Compound, Space group, Case, Theory, Remark, Result
La₈Ge₅Sn, "I4̄, #82", "Sn_Ge⁰ (site 1 of 2), 28 atoms/cell", hybrid DFT (HSE06), -, density of states within about 0.4 eV of the Fermi level 0.313 states/eV per atom
TiCoAl, "P6₃/mmc, #194", -, r2SCAN+rVV10, "doubtful: the average over energy may be far from the value at the Fermi level itself, and can even change the other way", density of states within about 0.4 eV of the Fermi level 0.325 states/eV per atom
La₂AgSi₃, "P6̄m2, #187", -, vdW-DF-cx, -, density of states within about 0.4 eV of the Fermi level 0.562 states/eV per atom
BaRu2AsP, I4mm, "neutral As vacancy, 25-atom cell", DFT (PBEsol), -, density of states within about 0.4 eV of the Fermi level 0.623 states/eV per atom
V₂Ru₃, "I4/mmm, #139", "Vac_Ru⁰ (4-fold site), 25 atoms/cell", HSEsol, -, density of states within about 0.4 eV of the Fermi level 0.516 states/eV per atom
rock-salt InP, -, -, DFT (PBEsol), -, density of states within about 0.4 eV of the Fermi level 0.482 states/eV per atom
Au₄AgIn, "P2/m, #10", -, DFT (PBEsol), -, density of states within about 0.4 eV of the Fermi level 0.294 states/eV per atom
LaPdP, "P6₃/mmc, #194", "Ag_Pd, 1 in every 8 substituted", DFT (PBEsol), doubtful, density of states within about 0.4 eV of the Fermi level 0.544 states/eV per atom
Ca₃Pd₉B₂Ge, "P3̄m1, #164", "Al_B, 1 in every 4 substituted", hybrid DFT (HSE06), -, density of states within about 0.4 eV of the Fermi level 0.274 states/eV per atom
D03 Mn₃Si, -, "Rh_Si, 1 in every 8 substituted", DFT (PBEsol), doubtful, density of states within about 0.4 eV of the Fermi level 1.038 states/eV per atom; spin polarisation near the Fermi level 51.74 %; net spin moment of the cell 8.192 μB; largest spin moment on one atom 2.097 μB
URhGa, "P6̄2m, #189", "Pb_Ga, 11.1% Pb doping", HSEsol, -, density of states within about 0.4 eV of the Fermi level 0.490 states/eV per atom; spin polarisation near the Fermi level 4.68 %; net spin moment of the cell 20.39 μB; largest spin moment on one atom 2.011 μB
La₂Ni₄GeP₃, "P4̄m2, #115", -, DFT (LDA), -, density of states within about 0.4 eV of the Fermi level 0.540 states/eV per atom
Ta₄W₃Ir, "Pmmm, #47", "Hf_Ta (next to 8 W), 6.25% Hf doping", hybrid DFT (HSE06), -, density of states within about 0.4 eV of the Fermi level 0.438 states/eV per atom
Hf₃TiN₄, "C2/m, #12", -, hybrid DFT (HSE06), -, density of states within about 0.4 eV of the Fermi level 0.298 states/eV per atom
La₂Pt₄SnSi₃, "C222, #21", "Ge_Si (5-fold site), 1 in every 9 substituted", hybrid DFT (HSE06), -, density of states within about 0.4 eV of the Fermi level 0.373 states/eV per atom
TiNi₅Si, "P4/mmm, #123", "V_Ni⁰ (11-fold site), 28 atoms/cell", DFT (PBEsol), -, density of states within about 0.4 eV of the Fermi level 0.378 states/eV per atom